First-principles data

## wurtzite GaN [P63mc], Si on Ga's site next to a vacancy of Ga, charge +1, spin 3/2, about C1 symmetry, nucleus: Si with 4 N at 1.71 to 1.81 Å, part of the defect, 5.15 Å from the atom with the most spin
PBEsol on HSE06 geometries results
remark: a state with opposed spins is lower; the ground state is unsure
net unpaired spin inside the atomic Voronoi polyhedron: 0.003 electrons

## cubic RuSi (ruthenium silicide) [Pm-3m], isolated 0.62 nm thick (110) slab, 3 monolayers
RPBE on rescaled r2SCAN geometries results
g(EF), electronic density of states per atom at the Fermi level: 0.513 states/(eV atom)

## the gas-phase dissociation Hf(OMe)4(AsH3)⁻ (rearranged) → Hf(OMe)3(AsH3)⁻ (rearranged) + OCH3
ωB97M-V//ωB97X-D3(BJ) results
remark: not checked against measurements
energy of dissociation at 0 K: 4.51 eV

## a-Al2O3 functionalized with OH at 7.2 groups/nm², Al atom (bonded to H and 2 C, and to O of the surface) of intact adsorbed AlHMe2, 0.90 nm⁻² coverage
r2SCAN ΔSCF on r2SCAN+rVV10 geometries results
remark: its lab check passed, but had no case like this; one small patch, and a learned potential made the glass; the surface is metastable, as it has a lower form; a bond of the surface opens
EB(Al 2p3/2) − EB(substrate Al 2p3/2): -1.51 eV
initial-state component of the Al 2p3/2 binding energy shift with respect to the substrate line: -1.48 eV
core-hole screening contribution to the Al 2p3/2 BE shift relative to the substrate signal: -0.03 eV

## tetragonal (P42/nmc) ZrO2 with Ti on 12.5% of the cation sites, stress-free, one quasi-random Zr28Ti4O64 cell
r2SCAN+rVV10 results
effective coordination number of Ti: 4.8
average length of bonds to Ti: 1.914 Å
effective coordination number of Zr: 6.4
average length of bonds to Zr: 2.138 Å
effective coordination number of O: 3.0
average length of bonds to O: 2.102 Å

## Li2Ca [Fd-3m], r2SCAN structure
r2SCAN meta-GGA results
ρ₀λ product (constant mean free path approximation): 11.1 ×10⁻¹⁶ Ω m²

## wurtzite Al0.75Sc0.25N with Zn on 8.33% of the cation sites and Ti on 8.33% of the cation sites, stress-free, one quasi-random Al28Sc12Ti4Zn4N48 cell, single domain
r2SCAN+rVV10 results
remark: not checked against measurements
piezoelectric stress constant e33: 2.40 C/m2
piezoelectric stress constant e31: -0.66 C/m2
piezoelectric stress constant e15: -0.24 C/m2
e31,f: -2.12 C/m2

## gaseous SnCl3(OSiMe3)⁻, doublet, anion of: trichloro(trimethylsiloxo)tin
ωB97X-D3(BJ) results
minimum Sn–Cl distance between central atom and ligand: 2.402 Å
maximum centre-to-ligand Sn–Cl distance: 2.516 Å
tin–oxygen distance: 1.967 Å
smallest ∠(Cl–Sn–Cl): 102 degrees
largest Cl–Sn–Cl bond angle: 150 degrees
narrowest Cl–Sn–O angle: 95 degrees

## pristine Mo(110), reaction Hf(NMe2)4 → C8H23HfN4* + H* (by C-H scission; Hf(NMe2)4 = tetrakis(dimethylamido)hafnium) at a full inhibitor layer of acetic acid (bound by AcOH → C2H3O* + O* + ½ H2; 3.9 per nm²), less one molecule per cell,, lateral cell area 1.54 nm², under 10 Pa of gas
transition-state theory on optB88-vdW//r2SCAN+rVV10 results
remark: not checked against measurements; an unconfirmed saddle; assumes that the H is carried off; with estimated vibrations
log10(r_net / s⁻¹) per site at 150 °C, competing reactions neglected: 4.1
log10(r_net / s⁻¹) per site at 250 °C, competing reactions neglected: 4.1
log10(r_net / s⁻¹) per site at 350 °C, competing reactions neglected: 4.0

## gas-phase reaction In(vinyl)Cl2 → InCl2 + vinyl
r2SCAN-D4//PBE0-D3(BJ) results
remark: not checked against measurements
bond dissociation enthalpy at 298 K: 262.9 kJ/mol

## a free-standing (011) film of 12 cation layers cut from polar orthorhombic (Pca21) ZrO2, polar axis c, 1×2 cell, with 1 × (O²⁻ added on the positive face and O²⁻ taken off on the negative face) per 76 Å² cell
r2SCAN+rVV10 results
remark: not checked against measurements
in-plane surface stress τ in the direction of the 5.27 Å cell vector (positive in tension): -0.45 N/m
surface stress component perpendicular to the 5.27 Å axis (positive in tension): 5.18 N/m
magnitude of the surface stress fxy (x along the 5.27 Å cell edge): 0.21 N/m

## α-cristobalite SiO2(101) with 4.9 single silanols per nm², band of the O-H stretch of OH bonded to Hf (one mode per cell) at the reacting site after the step Hf-O-H* + HfCl4 → Hf-O-HfCl3* + HCl (earlier: HfCl4 binds at O-H and loses Cl as HCl, then H2O replaces the grafted group's Cl with OH, releasing HCl (three times)), 1.6 nm² cell
rev-vdW-DF2 results
remark: not checked against measurements; the product may have lower forms
IR intensity per cell with the field normal to the surface: 31 km/mol

## attack of HF2⁻, accompanied by NH4⁺, that cleaves the Si–O bond of Si(OSiH3)2F-OSiH3 (a molecular model of SiO2) in water, 1 M pre-complexed etchant, +3 explicit H2O, associative route
ωB97M-V/SMD//B3LYP-D4 results
remark: this method missed its lab check
E_elec(RC) rel. to isolated reactants: -25.7 kJ/mol
Eel(TS1, Si-F formation) − Eel(separated reactants): -26.9 kJ/mol
ΔEel(separated reactants → intermediate adduct): -59.7 kJ/mol
ΔE(TS2, Si–O cleavage + H transfer) vs. separated reactants: -21.6 kJ/mol
product complex (PC) electronic energy relative to infinitely separated reactants: -73.7 kJ/mol

## amorphous InGaZnO_x (In/Ga/Zn molar ratio 10/1/1), In atom (with a share of the trapped electrons; neighbours O at 2.10, 2.19, 2.30, 2.37 and 2.59 Å; nearest metal In at 2.90 Å; 1.7 Å from the defect) at an O vacancy (charge 0; the missing O was bonded to 2 In and 1 Ga; nearest metals In at 1.7 Å, In at 1.8 Å, Ga at 2.2 Å, In at 3.6 Å and Zn at 3.8 Å)
HSE06 on r2SCAN geometries results
remark: such values missed their lab check, which had only other elements; a learned potential made the glass; it may ionize in a larger cell
¹¹⁵In C_Q: -371 MHz
EFG asymmetry parameter η: 0.75

## OsAl [Pm-3m], N trapped at a vacancy of Al, N next to 2 Al and 3 Os, one Os atom moved from its own site to a site of Al, including the vacancy's formation, N taken from NH3 with release of H2, removed Al referred to the pure element
PBEsol on rescaled r2SCAN geometries results
remark: not checked against measurements
solution energy without ZPE correction: 4.49 eV
solution energy E_sol with r²SCAN ZPE: 4.09 eV

## gas-phase dissociation ZnMe2(py) → ZnMe2 + pyridine, py: pyridine
PBE0-D3(BJ)//ωB97X-D3(BJ) results
remark: not checked against measurements
BDE at 0 K: 0.37 eV

## hydrogen-passivated silicon (001) 2×1 surface with one buried C atom just under the reaction site, reaction SiCl2(g) + H* → SiHCl2* (insertion in a surface bond) at a surface Si atom, 2.36 nm² surface cell
r2SCAN+rVV10 results
remark: not checked against measurements
activation barrier from the adsorbed state: 0.40 eV
relative energy of the transition state (zero = separated reactants): -0.16 eV
reverse barrier: 1.77 eV
maximum uphill energy along the reaction pathway, from any state to any later one: 0.40 eV

## bare Si(100), with buckled dimers (p(2×2)), surface Si atom (bonded to 3 Si, and to Cl of the adsorbate; 0.6 Å below the adsorbate-free surface's top heavy atom) beside intact adsorbed SiMe2Cl2, coverage 0.85 per nm²
r2SCAN ΔSCF on r2SCAN+rVV10 geometries results
remark: its lab check passed, but had no case like this; at best metastable, as a reacted form is lower
Si 2p3/2 BE (vs. E_vac of the adsorbate-free surface, one-point calibration to experiment): 105.03 eV
EB(Si 2p3/2) − EB(substrate Si 2p3/2): 0.78 eV
initial-state component of the Si 2p3/2 binding energy shift with respect to the substrate line: 0.83 eV
core-hole screening contribution to the Si 2p3/2 BE shift relative to the substrate signal: -0.05 eV

## W substituting for Rh at the Σ5 (310)[001] symmetric tilt grain boundary in CsCl-type RhAl, one solute atom per 0.84 nm²
DFT (PBEsol) results
remark: not checked against measurements
E_seg,min (from a substitutional site in bulk RhAl, negative if bound): -0.81 eV

## perovskite SrTiO3 with 1 La for Sr and 1 Al for Ti in 4 formula units, lowest arrangement found, (111) film clamped to the lattice of SrRuO3, space group P1, pseudocubic axes a ≤ b ≤ c
PBEsol on r2SCAN+rVV10 geometries results
remark: not checked against measurements; for one orientation of the dopants
avg. O Born effective charge (BEC, aa component): -2.90 e
average O Born charge Z* parallel to b: -2.97 e
Born effective charge along c averaged over all O ions: -2.96 e

## tetragonal Hf0.5Zr0.5O2 in P42/nmc with Gd at 6.25% and Ga at 6.25% of the cation sites and O vacancies at 3.12% of the O sites for charge neutrality, zero stress, one Hf14Zr14Gd2Ga2O62 special quasirandom structure (SQS)
HSE06 on r2SCAN+rVV10 geometries results
remark: not checked against measurements; 4f levels left out
calculated bandgap energy (counting any defect levels): 5.63 eV

## amorphous indium-zinc oxide (1:5 In:Zn), Zn atom (bonded to 4 O; 3.96 Å from the defect) at an O vacancy holding one H (charge -1; as H on metal; the missing O was bonded to 4 Zn; nearest metals Zn at 1.8 Å, Zn at 1.9 Å, Zn at 2.2 Å, Zn at 2.8 Å and Zn at 3.4 Å)
r2SCAN meta-GGA results
remark: not checked against measurements; a learned potential made the glass; it may ionize in a larger cell; metals trap two of the electrons, and in HSE06 such forms are almost never as stable as charge +1; without the cell's charged background, about 0.2 eV higher per unit of positive charge; with the core hole its sign may differ
Zn 1s binding energy shift in the initial-state approximation, relative to the Zn mean in the pristine film: -0.21 eV
defect-induced initial-state shift in the Zn 1s binding energy of the same atom: 0.39 eV

## atomic Si adsorbed on Si-terminated CoSi2(111)
r2SCAN+rVV10//rev-vdW-DF2 results
remark: the same calculation in rev-vdW-DF2 missed its lab check
formation energy w.r.t. SiH4(g) + H2(g): -0.31 eV

## gas-phase ion-pair formation e⁻ + SbH2(NEtMe) → SbH2⁻ + NEtMe⁺ (rearranged) + e⁻
CCSD(T)//ωB97X-D3(BJ) results
remark: not checked against measurements
thermodynamic threshold energy at 0 K: 5.94 eV